1. the reaction SiH3Cl* → SiH3* + Cl* on Si-terminated tetragonal MoSi2(112) precovered with 9.7 CO per nm², 1.24 nm² cell: optB88-vdW//rev-vdW-DF2 (remark: the same calculation in rev-vdW-DF2 missed its lab check on clean surfaces' barriers; the layer has a lower arrangement that the search missed; the surface itself rearranges; counts from the reactant's rearranged layer; the top may be too high, as its layer is in a higher form than the reactant's; may include a further rebuilding of the surface; only an estimate, as no saddle converged; it binds differently on the clean surface) change in apparent activation energy relative to the clean surface, both measured from the gas phase 1.62 eV
2. diamond cubic Si (Fd-3m), Sb on Si's site next to interstitial Cl, in its lowest form at each charge: DFT (r2SCAN) defect relaxation volume for q = 0 29.6 Å3, minimum dE_f/dε over defect orientations for biaxial tensile strain in the (001) plane, charge state 0 -241 meV/%, upper bound over defect orientations of the formation energy change per unit tensile biaxial strain in the (001) plane, defect charge 0 -207 meV/%, strain derivative of the defect formation energy for uniaxial stress along [110] (tensile strain positive), charge state 0, minimum over defect orientations -183 meV/%, strain derivative of the defect formation energy for uniaxial stress along [110] (tensile strain positive), charge state 0, maximum over defect orientations -41 meV/%
3. a-InGaO (In:Ga = 3:1), In atom (bonded to 6 O; 3.22 Å from the defect) at an O vacancy (charge +2; the missing O was bonded to 2 In and 1 Ga; nearest metals Ga at 2.0 Å, In at 2.5 Å, In at 3.0 Å, In at 3.2 Å and Ga at 3.4 Å): DFT (r2SCAN) (remark: such values missed their lab check, which had only other elements; a learned potential made the glass; includes a lasting rearrangement of the glass) ¹¹⁵In NMR quadrupolar coupling parameter C_Q -169 MHz, η (EFG) 0.46
4. gaseous SiHEt3, name: triethylsilane: binary-encounter-Bethe (BEB) theory on G0W0 levels//ωB97X-D3(BJ) (remark: not checked against measurements) total electron ionization cross section at 12 eV 0.559 Å², total electron ionization cross section at 15 eV 2.84 Å², total electron ionization cross section at 20 eV 8.15 Å², total electron ionization cross section at 30 eV 15.7 Å², total electron ionization cross section at 50 eV 21.4 Å², total electron ionization cross section at 70 eV 22.3 Å²
5. amorphous In<sub>2</sub>O<sub>3</sub> (a-In<sub>2</sub>O<sub>3</sub>), In atom (bonded to 5 O at 2.06 to 2.26 Å), pristine, quenched model 5: LAK on r2SCAN geometries (remark: such values missed their lab check, which had only other elements; a learned potential made the glass) ¹¹⁵In NMR quadrupolar coupling parameter C_Q 124 MHz
6. a-InGaZnO (In:Ga:Zn = 3:2:1), In atom (bonded to 5 O; to 6 O without the defect; 3.96 Å from the defect) at interstitial H (charge +1; as a hydroxyl; nearest metals Ga at 2.4 Å, In at 2.6 Å, Ga at 2.7 Å, Ga at 3.1 Å and Ga at 3.2 Å): DFT (r2SCAN) (remark: not checked against measurements; a learned potential made the glass; includes a lasting rearrangement of the glass; without the cell's charged background, about 0.2 eV higher per unit of positive charge; with the core hole its sign may differ) In 1s XPS binding energy shift (initial-state approximation) referenced to the mean of all In sites in the defect-free film 0.46 eV, initial-state ΔBE(In 1s) vs. the same atom without the defect 0.06 eV
7. platinum dialuminide (PtAl<sub>2</sub>) (Fm-3m, #225), V<sub>Al</sub> migration, matrix self-diffusion: PBEsol on r2SCAN geometries (remark: not checked against measurements; activation energies built on it missed their lab check) E<sub>m</sub> (3D) 0.96 eV
8. hydroxylated wurtzite ZnO(10-10), with 3.0 terminal OH, 3.0 bridging OH and 3.0 H2O per nm², reaction O-H* + Ti(OiPr)4 → O-Ti(OiPr)3* + iPrOH (first ligand exchange), 1.34 nm² cell: ωB97M-V//r2SCAN+rVV10 (remark: r2SCAN+rVV10 missed its lab check on barriers; crowded by its periodic images) ΔE‡ (from the adsorbed state) 0.29 eV, E<sub>TS</sub> relative to separated reactants -1.31 eV
9. bare m-ZrO<sub>2</sub>(-111) surface, F atom (bonded to C; one of 3 alike) of intact adsorbed CF4, adsorbed at an areal density of 0.75/nm²: r2SCAN ΔSCF on r2SCAN+rVV10 geometries (remark: not checked against measurements) F 1s binding energy shift relative to F bonded to C in gas-phase CF<sub>4</sub> -0.26 eV, initial-state term of ΔE<sub>B</sub>(F 1s) relative to F attached to C in CF<sub>4</sub> gas 0.80 eV, F 1s core-level shift minus its initial-state part, relative to F bonded to C in gas-phase CF<sub>4</sub> -1.06 eV
10. carborundum (SiC) (P6<sub>3</sub>mc, #186), 6H, tensile loading ∥ [0001], uniaxial stress state: DFT (r2SCAN) true stress in tension at 1% strain 5.58 GPa, true stress in tension at 2.5% strain 13.5 GPa, true stress in tension at 5% strain 25.2 GPa, true stress in tension at 7.5% strain 35.0 GPa, true stress in tension at 10% strain 42.3 GPa, true stress in tension at 12.5% strain 47.1 GPa
11. Zn<sub>2</sub>SnO<sub>4</sub> (P<sub>4122</sub>) with Hf replacing 6.25% of the Zn atoms, i.e. 1.5×10²¹ Hf atoms per cm³, neutral impurity under periodic boundary conditions, site surrounded by 6 O, site-symmetry group 2, cell held at the undoped r2SCAN lattice, without spin-orbit coupling: TASK on r2SCAN geometries (remark: the same calculation in HSE06 missed its lab check; another form is close in energy, and other methods may prefer it) calculated energy gap change of the dopant-free host with an equal number of excess electrons in a homogeneous neutralizing background -0.104 eV, blue shift of the absorption edge of the undoped host at the same electron concentration in jellium 1.736 eV, optical mass m<sub>opt</sub> with the donors replaced by host atoms and jellium at the same free-electron count 0.607 m0, bare plasma frequency ω<sub>p</sub> of the dopant-free host with equally many electrons in jellium 2.65 eV
12. atomic N adsorbed on α-cristobalite SiO2(101) with 4.9 Si-H per nm², areal density of adsorbates: 0.61 nm⁻²: ωB97M-V//r2SCAN+rVV10 (remark: not checked against measurements; at best metastable, as a reacted form is lower in r2SCAN+rVV10; a bond of the surface opens) E<sub>ads</sub> (negative for stable adsorption) -0.27 eV, energy of adsorption from half an isolated N<sub>2</sub> molecule 4.74 eV
13. aqueous conversion of [WO2(C2H3O2)2(OH)(H2O)]⁻ (distorted octahedral, singlet, ligand bound by 2 carboxyl O) to [WO2(C2H3O2)2(OH)]⁻ (octahedral, singlet, ligand bound by 3 carboxyl O), balanced by liquid water; ligand, in any protonation state: acetate: PBE0-D3(BJ)/SMD//B3LYP-D4 with no outer waters (remark: not checked against measurements) Gibbs energy change under standard-state conditions at 25 °C -15.2 kJ/mol
14. amorphous Ga-Zn oxide (Ga:Zn = 2:1), Zn atom (bonded to 4 O; 3.93 Å from the defect) at an O vacancy holding two H (charge +2; as one H on metal and a hydroxyl; the missing O was bonded to 2 Ga and 2 Zn; nearest metals Ga at 1.7 Å, Ga at 2.3 Å, Zn at 2.4 Å, Zn at 2.5 Å and Ga at 3.5 Å): HSE06 on r2SCAN geometries (remark: such values missed their lab check; a learned potential made the glass) ⁶⁷Zn NMR quadrupolar coupling parameter C_Q 20.8 MHz
15. amorphous In-Zn oxide (In:Zn = 2:1), O atom (bonded to 2 In and 2 Zn; to 2 In and 3 Zn without the defect; 3.76 Å from the defect) at interstitial H (charge -1; as H on metal; nearest metals In at 1.8 Å, In at 2.0 Å, Zn at 2.9 Å, Zn at 3.1 Å and In at 3.4 Å): LAK on r2SCAN geometries (remark: such values missed their lab check; a learned potential made the glass; usually not the lowest form at this charge) ¹⁷O QCC (C_Q) 1.47 MHz
16. adsorbate-free Ge(100) reconstructed p(2×2) with buckled dimers, reaction MoO2Cl2 → MoO2Cl* + Cl* (dissociative adsorption), cell cross-section 1.28 nm² parallel to the surface: HSE06-D3(BJ)//r2SCAN+rVV10 (remark: not checked against measurements; its electronic state is in doubt) reaction energy with the separated reactants as the zero of energy, to the product -2.08 eV
17. F dopant at the O site of amorphous Ga-Zn-O with cation ratio Ga:Zn = 1:5, original O-site coordination: 1 Ga + 3 Zn at 1.82, 1.96, 2.02 and 2.38 Å, respectively: DFT (r2SCAN) (remark: a learned potential made the glass; not checked against measurements; one site in one model) Fermi level, counted upwards from the conduction band minimum, at which the ion takes two electrons and parts into a neutral O vacancy and a distant ion (charge +1) 0.40 eV
18. monoclinic HfO2 (P21/c), Lu on Hf's site next to interstitial Cu, charge +1, spin 1/2, about C1 symmetry, nucleus: Hf with 7 O at 2.05 to 2.20 Å and 1 Cu at 2.55 Å, 2.55 Å from the atom with the most spin: r2SCAN on HSE06 geometries integrated spin magnetization in the atom's Voronoi volume -0.005 electrons
19. overall reaction 5 TiCl<sub>4</sub>(g) + 13 SiH<sub>3</sub>CH<sub>3</sub>(g) → Ti<sub>5</sub>Si<sub>3</sub>(s) + 10 SiCl<sub>2</sub>(g) + 13 H<sub>2</sub>(g) + 13 CH<sub>4</sub>(g): optB88-vdW//rev-vdW-DF2 (remark: this method missed its lab check, putting depositions too far uphill) reaction energy (electronic) 13.37 eV, ΔG<sub>rxn</sub> (200 °C, each gas at 1 bar) 2.83 eV, ΔG<sub>rxn</sub> (300 °C, each gas at 1 bar) 0.71 eV, ΔG<sub>rxn</sub> (400 °C, each gas at 1 bar) -1.42 eV
20. β-trisilicon tetranitride, H interstitial next to a Si antisite on the N site, N site surrounded by 3 Si atoms averaging 1.74 Å away, m<sub>tot</sub>(q = +2) = 0 μB, m<sub>tot</sub>(q = +1) = 1 μB, q = +2 not in its ground-state configuration: DFT (r2SCAN) (remark: one charge is never the lowest (negative U); the pair isn't bound at some charges; such values missed their lab check) emission FWHM at 0 K for electron capture in charge state +2 0.65 eV
21. polar orthorhombic (Pca21) Hf<sub>0.25</sub>Zr<sub>0.75</sub>O<sub>2</sub> with Ti on 6.25% of the cation sites, zero external stress, single Zr<sub>23</sub>Hf<sub>7</sub>Ti<sub>2</sub>O<sub>64</sub> SQS cell, concerted ferroelectric switching by O migration across the cation layers via Pbcm: DFT (r2SCAN) (remark: not checked against measurements) ΔE<sub>sw</sub> (switching barrier) 139.4 meV per formula unit, energy of the switched state referenced to the as-built state, dopants staying on the same sites 0.4 meV per formula unit, switched charge density along c divided by two (P<sub>s</sub>) 70.8 μC/cm2
22. carbon (C) (Fd-3m, #227), Li on a lattice site, total magnetic moment 2 μB for q = +1 and 3 μB for q = 0: HISS (remark: the spin is unsure; such barriers missed their lab check, and real ones can be far lower) E<sub>b</sub> (Marcus), hole capture, q = 0 1.85 eV
23. stibnite diantimony trisulfide, Mo incorporated on the Sb sublattice, substitutional on Wyckoff letter c (multiplicity 4), sulfur coordination number 5, mean neighbour distance 2.70 Å: DD-RSH-CAM (remark: less sure for a partly filled d or f shell; the carriers may be the host's own) ε(0/2−) − E<sub>v</sub> 1.50 eV, E<sub>c</sub> − ε(0/2−) 0.31 eV
24. zinc blende ZnTe, Sc incorporated on the Zn sublattice, total magnetic moment 0 μB for q = +1 and 1 μB for q = 0: hybrid DFT (HSE06) (remark: such values missed their lab check) emission FWHM at 0 K for electron capture in charge state +1 0.13 eV, emission FWHM at 0 K for hole capture in charge state 0 0.13 eV